initially adsorbate-free Al(111) slab with Cl added at an areal density of 3.6 nm⁻², recoil ejection of AlCl from the surface, kick along the outward normal to the group fragment of 1 Al and 1 Cl as a whole, which has 2 Al-Al and 2 Al-Cl bonds to the surface and whose Al lies 1.65 Å below the highest atom, 0.83 nm² cell at 0 K / DFT (r2SCAN) / mean Bader charge on the bonded Cl neighbors before the kick -0.87 e
interstitial H in amorphous In-Ga-Zn oxide (In:Ga:Zn = 4:1:1), 174-atom sample no. 7 / r²SCAN + transition-state theory (remark: a learned potential made the glass; the activation energy is too high, to judge by measurements; corrected for the glass's own relaxation) / defect diffusivity at 100 °C in charge state +1, as log10(D in cm²/s) -13.4 / defect diffusivity at 200 °C in charge state +1, as log10(D in cm²/s) -11.2 / defect diffusivity at 300 °C in charge state +1, as log10(D in cm²/s) -9.7 / defect diffusivity at 400 °C in charge state +1, as log10(D in cm²/s) -8.7
a Ga dangling bond (backed by three N) near the interface of SiO2 on the polar faces of Al0.25Ga0.75N, 0.6 Å into the Al0.25Ga0.75N from interface 1, the metal face, (0001), of Al0.25Ga0.75N against SiO2, total charge 0, reaction: among the atoms of Ga-H + HF, a step that breaks Ga-H and O-H and forms Al-F, Ga-O, Ga-O and H-H / DFT (r2SCAN) (remark: one path at one site in one model; a more direct path may be much lower; may include a change elsewhere in the stack; more than one step, with one saddle converged; not checked against measurements) / energy of the activated complex (ref. charge-neutral passivated site alone and free HF) -0.44 eV
Zn,W co-doped antipolar orthorhombic Pbca Hf0.5Zr0.5O2 with 6.25% Zn and 6.25% W on the cation sites, fully relaxed Hf14Zr14Zn2W2O64 supercell, one special quasi-random structure / DFT (r2SCAN) (remark: not checked against measurements) / energy above the polar orthorhombic phase (Pca2_1) -4.2 meV per formula unit